Computed values

V2RhSi2 (P4/mbm); r²SCAN; volume 13.1 Å³ per atom